Q: What does HSE06 ΔSCF on r2SCAN+rVV10 geometries give for a C atom (in a molecule with no bond to the surface; bonded to 3 H and N) of intact adsorbed MeNHNH2 on α-cristobalite SiO2(101) with 4.9 Q³ silanols/nm² (coverage 0.61 per nm²) (remark: not checked against measurements)?
A: The core-level C 1s binding-energy shift (relative to C bonded to 3 H and N in gaseous MeNHNH2) is 0.31 eV.

Task: estimate the PBEsol ΔSCF on r2SCAN+rVV10 geometries result for a C atom (bonded to 3 H and Si) of intact adsorbed SiMeCl3 on clean Mo(110) (coverage 0.89 per nm²) (remark: not checked against measurements; at best metastable, as a reacted form is lower).
Answer: core-level C 1s binding-energy shift (relative to C bonded to 3 H and Si in gaseous SiMeCl3, after adding the adsorbate-free surface's work function) -1.27 eV